Calculated properties

Formula  Symmetry  Functional  Remark  Orientationally averaged effective hole mass (harmonic average) [m_e]
MgIn2S4  P-42m  r2SCAN  doubtful  0.630